Computed values

hydroxyl-terminated monoclinic HfO2(-111) with 2.3 terminal and 2.3 bridged OH per nm², band of the symmetric Mo-O stretch of O bonded to Hf and Mo (one mode per cell) at the reacting site after the step O-H* + MoO2Cl2 → O-MoO2Cl* + HCl, 1.3 nm² cell
functional: rev-vdW-DF2
remark: not checked against measurements; the product may have lower forms
infrared intensity I_⊥ (per cell, field perpendicular to the surface plane): 56 km/mol

hydroxylated (101) face of α-cristobalite (SiO2) bearing 4.9 Q³ silanols per nm², etch step (*NH)2(*O)SiF + CH3F(g) → (*NH)2SiF2 + *OCH3 (CH3F breaking the Si-O back bond; NH in place of two of the site's O neighbours), 1.63 nm² cell
functional: r2SCAN+rVV10
slab HOMO energy vs. vacuum before the reaction step: -7.32 eV
vacuum-referenced lowest unoccupied eigenvalue of the slab prior to the step: -1.47 eV
highest occupied energy level of the slab relative to vacuum after the reaction step and removal of any gaseous product: -7.27 eV
lowest unoccupied orbital energy ε_LUMO of the slab relative to E_vac (post-step, any volatile product removed): -1.39 eV

the reaction CH3CH2I* → CH3CHI* + H* on Ru(0001) precovered with 2.0 CH2CHCHCH2 per nm², 1.02 nm² cell
functional: RPBE//rev-vdW-DF2
remark: an adsorbed state may be short-lived; only an estimate, as no saddle converged; further bonds break past the saddle; the top lies below the separated reactants or products
E_a,rev (from separately adsorbed products): -0.73 eV

diamond-cubic Ge, Sr_Ge, charge -2, Sr relaxed off the site, like an interstitial beside a vacancy
functional: DFT-r2SCAN
distance of the strontium atom from its nominal lattice position: 1.09 Å

ligand-loss step (cyclo[CCHCHCHCH])Rh(COD)(ad) → cyclo[CCHCHCHCH](ad) + Rh(COD)(ad) on the (100) facet of Rh, cod: 1,5-cyclooctadiene
functional: harmonic transition-state theory on RPBE//rev-vdW-DF2
remark: an adsorbate's ring lies on the surface, and has nearly left its metal
log10(k_f/s⁻¹) at 200 °C: 8.8
log10(k_f/s⁻¹) at 300 °C: 9.6
log10(k_f/s⁻¹) at 400 °C: 10.1

short-circuited W(110)/wurtzite Al0.67Sc0.33N(0001)/W(110) capacitor, 8 cation planes thick, ordered alloy with zigzag chains of the rarer cation, bcc W strained to fit the film, abrupt single-domain model, with 1/3 N removed for each outermost cation at its top interface, at the top electrode
functional: LDA on r2SCAN+rVV10 geometries
remark: the same calculation in r2SCAN+rVV10 missed its lab check; includes any change in the interface's bonding
change in electron Schottky barrier height on polarization reversal (P away from minus toward the electrode): -0.14 eV

GeSe2 in non-crystalline form, reaction Se-Se + HBr → Se-Br + H-Se of one molecule with one Se-Se bond, mean over 3 typical bonds
functional: PBE0-D3(BJ) on r2SCAN+rVV10 geometries
remark: barely checked against measurements; a learned potential made the glass; probably about 0.2 eV too low, to judge by coupled cluster on molecules; many such bonds gave no path; at some sites the attacked bond doesn't fully break; at some sites it includes a lasting rearrangement of the glass
relative TS energy ΔE_TS (w.r.t. the gas-phase reactant and guest-free glass): 1.21 eV

gaseous Ga(SiH3)2, name: bis(silyl)gallium
functional: binary-encounter-Bethe (BEB) theory on G0W0 levels//ωB97X-D3(BJ)
remark: not checked against measurements
electron-impact total ionization cross section (TICS) at 50 eV: 13.5 Å²
electron-impact total ionization cross section (TICS) at 70 eV: 13.4 Å²
electron-impact total ionization cross section (TICS) at 100 eV: 12.4 Å²
electron-impact total ionization cross section (TICS) at 200 eV: 9.28 Å²
electron-impact total ionization cross section (TICS) at 500 eV: 5.36 Å²
electron-impact total ionization cross section (TICS) at 1000 eV: 3.28 Å²

initially clean w-ZnO(10-10) with 11.9 × 10¹⁴ adsorbed H atoms/cm², 1.34 nm² cell
functional: rev-vdW-DF2//r2SCAN+rVV10
remark: a rebuilt layer, which a real surface needn't reach
ΔV_vac relative to the unmodified surface, referenced to the bulk-like potential in the slab interior: -1.12 eV

a-In-Ga-O (cation ratio In:Ga = 2:1), In atom (bonded to 6 O at 2.12 to 2.63 Å), defect-free, quenched sample 3
functional: HSE06 on r2SCAN geometries
remark: such values missed their lab check, which had only other elements; a learned potential made the glass
¹¹⁵In quadrupolar coupling constant C_Q: -204 MHz

COOH on the (110) surface of molybdenum precovered with 5.3 iodine atoms per nm², 1.12 nm² cell
functional: r2SCAN+rVV10//rev-vdW-DF2
remark: the same calculation in rev-vdW-DF2 missed its lab check on clean surfaces
formation energy w.r.t. H2O(g) + CH4(g) + H2(g): 1.32 eV
adsorption energy penalty vs. the clean surface (positive = weaker binding): 0.72 eV

the reaction N2H4* → NH2NH* + H* on Ir(111) precovered with 3.1 acac per nm², 1.61 nm² cell, acac: acetylacetonate
functional: optB88-vdW//rev-vdW-DF2
remark: the same calculation in rev-vdW-DF2 missed its lab check on clean surfaces' barriers; the layer rearranges into a lower form than its reference; the layer rearranges into a higher form than its reference, and a lower one may exist; the layer has a lower arrangement that the search missed; the barrier may be too high, as the path starts above the reactants' lowest state; the search may have missed a lower arrangement of the layer
E_a,rev (from separately adsorbed products): 0.65 eV

gas-phase reaction CoCp2 + SiF(OSiH3)3 → CoCpF + Si(OSiH3)3(cyclo[CHCHCHCHCH]), second reactant: a molecular model of a fluoride; surface modeled: silica
functional: transition-state theory with Eckart tunneling on PW6B95-D3(BJ)//ωB97X-D3(BJ)
remark: not checked against measurements; needs a change of spin, so may be far slower; another path, which needs no crossing of spins, may set the rate
log₁₀(k_∞/cm³ molecule⁻¹ s⁻¹) at 100 °C for the quartet pathway: -36.4
log₁₀(k_∞/cm³ molecule⁻¹ s⁻¹) at 200 °C for the quartet pathway: -32.1
log₁₀(k_∞/cm³ molecule⁻¹ s⁻¹) at 300 °C for the quartet pathway: -29.2
log₁₀(k_∞/cm³ molecule⁻¹ s⁻¹) at 400 °C for the quartet pathway: -27.1

beta-Si3N4 in P63/m, P on N's site, 6h N site, charge -2, P relaxed off the site
functional: r2SCAN + T-matrix
remark: not checked against measurements; the defect's scattering is probably a little low; a charged defect's resonance can depend on the cell's size; this method makes the pure crystal's conductivity far too high
lowest resonant phonon-scattering frequency, sharp or broad, from the scattering phase shifts: 4.5 THz

RuSi in Pm-3m, vacancy-assisted Ag migration, on Si's site, paired with a vacancy of Si, rich limits set by the pure elements or spontaneous vacancies, ignoring other compounds
functional: RPBE on r2SCAN geometries
remark: the same calculation in r2SCAN missed its lab check; may not be converged with the cell's size; diffusion in real samples may be far faster
diffusion activation energy at the equilibrium vacancy concentration under Ru-rich conditions: 2.30 eV
diffusion activation energy at the equilibrium vacancy concentration under Si-rich conditions: 2.77 eV

bare (110)-oriented tungsten surface, ordered monolayer of the phosphonic acid C11H23O3P (R-PO(OH)2 → RPO3H* + ½ H2, R = undec-10-enyl), 4.04 molecules per nm², 2 per cell
functional: rev-vdW-DF2
remark: this kind of calculation missed its lab check
monolayer thickness (top atom of the uncoated surface to top atom of the molecules, excluding H): 13.2 Å